{"formula": "Pt3Cd", "sg": "P4/mmm", "xc": "r2SCAN", "intrinsic resistivity at 300 K [μΩ·cm]": 15}
{"formula": "rhombohedral PbB2GeO6", "sg": "R-3, no. 148", "xc": "vdW-DF2", "average volume per atom [Å³ per atom]": 12}
{"formula": "B2 MnNi", "sg": "Pm-3m, no. 221", "case": "under uniaxial strain of +1.5% in the [111] direction", "xc": "PBEsol", "net spin moment [μB per atom]": 2.2}
{"formula": "cubic Ga2IrRu", "sg": "Fm-3m, no. 225", "xc": "r2SCAN", "cell length a [angstrom]": 6.013, "density [g/cc]": 13.22, "average distance from each atom to its closest neighbor [angstrom]": 2.604}
{"formula": "orthorhombic La2SSe2", "sg": "Immm, no. 71", "xc": "PBEsol", "remark": "without LO-TO splitting", "highest Γ-point phonon frequency [cm^-1]": 223}
{"formula": "La2Ga2O2Se3S", "sg": "Pmc21", "xc": "HSE06", "calculated bandgap energy [eV]": 2.7}
{"formula": "SrCaS2O8", "sg": "P-3m1", "xc": "RS-DDH", "calculated bandgap energy [eV]": 9.4}
{"formula": "hexagonal lithium fluoride", "sg": "P63/mmc, no. 194", "xc": "PBEsol", "cell length a [angstrom]": 3.297, "unit cell dimension c [angstrom]": 4.006, "density [g/cc]": 2.284, "average distance from each atom to its closest neighbor [angstrom]": 1.904, "observed": "LiF (Fm-3m): density 2.6 g/cm³ (single crystal, 293 K)"}
{"formula": "rhombohedral PtSe", "sg": "R3m, no. 160", "case": "+1% equibiaxial strain in (0001)", "xc": "PET-OMAD-S (machine-learned potential)", "average volume per atom [Å³ per atom]": 19}
{"formula": "orthorhombic NbTaP2O10", "sg": "Amm2, no. 38", "xc": "PBEsol", "electron effective mass [m_e]": 1.95}
{"formula": "tetragonal BiAgFr2Br2Cl4", "sg": "I4/mmm, no. 139", "xc": "PBEsol", "formation enthalpy [eV atom⁻¹]": -1.3}
{"formula": "rhombohedral CrTi2N", "sg": "R-3m, no. 166", "xc": "PBEsol", "average volume per atom [Å³ per atom]": 12}
{"formula": "Au4BP", "sg": "P4/mmm", "xc": "HSEsol", "calculated bandgap energy [eV]": 0.0}
{"formula": "monoclinic GaIn2Sc2N5", "sg": "C2/m, no. 12", "xc": "PBEsol", "bulk modulus B [GPa]": 197}
{"formula": "monoclinic AgHTe", "sg": "P21/m, no. 11", "case": "in the NaHTe lattice", "xc": "PBEsol", "min. optical phonon freq. at Γ (imag. as negative) [cm^-1]": 43.79}
{"formula": "cubic AlZnMgCa", "sg": "F-43m, no. 216", "case": "pressure: 6 GPa", "xc": "r2SCAN", "near-Fermi-level density of states (DOS, window half-width ≈ 0.2 eV) [states/eV per atom]": 0.259, "Fermi velocity averaged over the Fermi surface [10⁵ m/s]": 10.21}